Simulation summary

1. BeIn2I4 (P21): r2SCAN+rVV10 formation energy from the elements -0.56 eV per atom
2. BaIrGe2Sb (I4mm): r2SCAN formation energy from the elements -0.60 eV per atom
3. LiZn2BO4 (Pmc21): r2SCAN formation energy from the elements -2.08 eV per atom
4. trigonal PdTeSe (P-3m1): r2SCAN+rVV10 formation energy from the elements -0.31 eV per atom
5. tetragonal Li2ThMoN4 (I-42m): r2SCAN formation energy from the elements -1.09 eV per atom
6. cubic TlPd3O4 (Fm-3m): r2SCAN+rVV10 formation energy from the elements -0.76 eV per atom
7. cubic Ra2YSbO6 (Fm-3m): r2SCAN formation energy from the elements -2.88 eV per atom
8. PbHBr (P4/nmm): r2SCAN+rVV10 formation energy from the elements -0.38 eV per atom